α-cristobalite SiO₂(101) with 4.9 Q3 silanols (single Si-OH) per nm², reaction O-Hf(NEtMe)3* + HCOOH → O-Hf(NEtMe)2(O2CH)* + HNEtMe (co-reactant's ligand exchange; following O-H* + Hf(NEtMe)4 → O-Hf(NEtMe)3* + HNEtMe; the grafted Hf is bonded to one O and one OH of the surface), 1.63 nm² surface cell; r²SCAN+rVV10 (remark: the saddle may be that of another motion); R(H-N) in the transition-state geometry, new bond: 1.59 angstrom; R(Hf-O) in the transition-state geometry, new bond: 3.39 angstrom; d(O–H) at the TS (bond cleaved): 1.05 angstrom; d(Hf–N) at the TS (bond cleaved): 2.13 angstrom; lower bound on ν_imag at the transition state: 40 cm⁻¹